We ran PBE+U on Ba2Mn2CuO5 (Cmmm) and found that its average volume per atom is 16.6 Å3/atom.
We ran PBEsol on C1 Ge6 Si5 (P3m1, no. 156) and found that its average volume per atom is 19.7 Å3/atom.